compound  case  theory  remark  result
the reaction Ru(acac)* → Ru(CH3C(O)CC(CH3)O)* + H* on Al-terminated RuAl(100)  acac: acetylacetonate  optB88-vdW//rev-vdW-DF2  this method puts whole depositions too far uphill  reaction energy at infinite separation of the adsorbed species 0.64 eV
dissociation of adsorbed CH3CH(C)CH3 into adsorbed CH3C(C)CH3 and H on the Al/Ni-terminated NiAl(110) surface  -  rev-vdW-DF2  not checked against measurements  reaction energy at infinite separation of the adsorbed species 0.14 eV
I overlayer of adatoms on Al-terminated Ni2Al3(10-11)  1.21 nm² surface supercell  r2SCAN+rVV10//rev-vdW-DF2  not checked against measurements  adsorbate formation energy averaged over the layer, 5.8 nm⁻², with the chemical potential set by I2(g) -2.04 eV; adsorbate formation energy averaged over the layer, 6.6 nm⁻², with the chemical potential set by I2(g) -1.91 eV; adsorbate formation energy averaged over the layer, 7.4 nm⁻², with the chemical potential set by I2(g) -1.83 eV
amorphous SiO2 with 4.1 OH per nm²  (cyclopentadienyl)tris(dimethylamido)hafnium adsorbed on a full inhibitor layer of 1,2,4-triazole (bound by triazole + OH* → C2H2N3* + H2O; 3.4 per nm²), 1.45 nm² cell, gas at 10 Pa  transition-state theory on HSE06-D3(BJ)//r2SCAN+rVV10  not checked against measurements; one patch of a glass that a learned potential made; the slab has a lower form; with estimated vibrations  lg θ_eq for molecular adsorption at 250 °C, with no reactions considered -7.5